Simulation summary

In2TeSe, nanosheet | HSEsol | calculated lowest direct bandgap 1.842 eV
HfZr3O8 (Pmm2) | DFT (r2SCAN) | calculated lowest direct bandgap 4.968 eV
BiCl (C2/m) | DFT (LDA) | hole eff. mass (directional harmonic avg.) 0.262 m0
Ti2V2Si3Pd (Pm), -1% uniaxial strain along [001] | AM05 | electronic DOS in a window of about ±0.2 eV centered on the Fermi energy 0.751 states/eV per atom
CdZn3Te4 (P3m1) | Stillinger-Weber (force field) | shear modulus (VRH average) 20.52 GPa | E_Hill 54.16 GPa | elastic tensor component C11 83.60 GPa | elastic tensor component C12 38.30 GPa | elastic tensor component C13 32.90 GPa | elastic tensor component C33 76.69 GPa
PtIrSi2 (Pmn21), biaxially strained by +2% in the (001) plane | DFT (PBEsol) | V/N 15 Å³ per atom
Ga2Al2PN3 (Pmm2) | DFT (LDA) (remark: doubtful: it includes the strain energy of another functional's geometry) | formation energy from the elements -1.0 eV per atom
FeCoNi2 (R3m) | MACE-MPA-0 (machine-learned potential) (remark: without LO-TO splitting) | highest phonon wavenumber at q = 0 (without LO–TO splitting) 241 cm⁻¹
FeRu3PtNi3 (P-4m2) | PET-OMat-S (machine-learned potential) | incompressibility 214 GPa
AgCuS (Cmcm), uniaxially strained by -1.2% along [100] | DFT (PBEsol) | strain-induced change in total energy 0.597 meV per atom | uniaxial stress σ (positive in tension) -0.873 GPa
CsHgCl3 (Pm-3m), same cell size and shape as CsPbCl3 | PW91 (remark: doubtful) | electronic DOS in a window of about ±0.2 eV centered on the Fermi energy 0.060 states/eV per atom
SbFeO3 (R3c), non-spin-polarized | DFT (LDA) | lattice parameter a 5.325 Å | cell length c 12.63 Å | D_calc 7.245 g/cm3 | average nearest-neighbour interatomic distance 1.957 Å